W8SiCN6 in No. 42, -3% strain along [100], no Poisson relaxation
functional: PBEsol
mean nearest-neighbour distance: 2.172 Å
shortest bond length from C to its first coordination sphere: 2.239 Å
first-shell C bond distance (max.): 2.358 Å

TiVO4 in No. 65, lattice fixed to that of CrVO4
functional: PBEsol
mean nearest-neighbour distance: 1.886 Å
mean bond length between the Ti site and its 6 nearest neighbours: 1.916 Å

MnFe2Pd3Ni6 in No. 6, under uniaxial strain of -1.5% in the [001] direction
functional: PBEsol
near-Fermi-level density of states (DOS, window half-width ≈ 0.4 eV): 0.778 states/eV per atom
spin polarisation of the electronic states near the Fermi level: -39.99 %
maximum local spin moment: 3.425 μ_B
total energy per atom referenced to zero strain: 1.746 meV atom⁻¹
uniaxial stress (tension positive): -3.127 GPa

Hf2Au in No. 139, under uniaxial strain of -1.5% in the [100] direction
functional: PBEsol
c lattice constant: 11.67 Å
crystal density: 15.47 g/cc
mean nearest-neighbour distance: 2.945 Å
shortest bond length from Au to its first coordination sphere: 2.945 Å
first-shell Au bond distance (max.): 3.219 Å
average transverse strain: 0.513 %
expt.: unstrained Hf2Au (C11b, I4/mmm): a = 3.231, c = 11.606 Å

PtCo3Si4 in Amm2, +2.25% shear strain between [100] and [001]
functional: MACE-MPA-0 (machine-learned potential)
total energy per atom referenced to zero strain: 1.637 meV atom⁻¹
shear stress σs: 1.942 GPa

ZrN in No. 194
functional: PBEsol
a-axis lattice constant: 3.158 Å
c lattice constant: 5.429 Å
crystal density: 7.455 g/cc
mean nearest-neighbour distance: 2.273 Å
expt.: ZrN (phase not stated): density = 7.09 g/cm³ (cubic)

In3Al2As5 in No. 8, +1.5% (100) biaxial strain
functional: PBE
total energy per atom referenced to zero strain: 4.033 meV atom⁻¹
average in-plane stress (σxx + σyy)/2 (tensile > 0): 1.581 GPa

NiAs-type AlP in P63/mmc, +1% biaxial strain in the (0001) plane, other dimensions held
functional: PBEsol
mean nearest-neighbour distance: 2.531 Å
shortest bond length from P to its first coordination sphere: 2.531 Å
first-shell P bond distance (max.): 2.531 Å